Compound  Space group  System  Method  Remark  Result
Ag2SiS3  No. 14  Pt at the Ag position (PtAg) (4-fold site), 1 of 8 replaced  TASK  -  total spin magnetic moment of the cell 0.996 μB; maximum spin magnetic moment on a single atom 0.426 μB
MgLa2Y  No. 12  -  HSE  -  electronic density of states near the Fermi level (within about 0.2 eV) 1.014 states/eV per atom
FePt2Au  No. 123  (110) slab, 7.8 Å slab  PBEsol+DMFT  -  largest persistent d-electron local moment in the paramagnet 2.921 μB; largest unscreened (instantaneous) d-shell local moment 3.061 μB
ZrNi2Si2  No. 139  Ga at the Ni position (GaNi), 1 of 10 replaced  mBEEF  doubtful: it includes the strain energy of another functional's geometry  substitution energy 1.4 eV
Mg2SeI2  -  S at the Se position (SSe) in a sheet, 1 of 7 replaced  r²SCAN  -  substitution energy -0.2 eV
ZnIn2TiO6  No. 146  neutral In vacancy (VIn) (site 2 of 2), 40-atom cell, chemical potentials of the pure elements  r²SCAN  -  ΔEf 8.3 eV
Nb3Al2  No. 127  (100) slab, 13.9 Å slab  PET-MAD-S 1.6 (machine-learned potential)  -  surface energy per unit area 2.6 J m-2
LiBaBi  No. 129  neutral Li vacancy (VLi), 24-atom cell, chemical potentials of the pure elements  r²SCAN  -  ΔEf 1.4 eV